Crystal; System; Theory; Remark; Standard deviation over sites beside voids of the formation energy (charge 0, where H2 stays whole) [eV]
H2 interstitial in amorphous InGaZnO4 with a low mass density of 5.53 g cm⁻³; Fermi level at the conduction band minimum, against H2 gas; DFT-r2SCAN; "a learned potential made the glass; not checked against measurements"; 0.05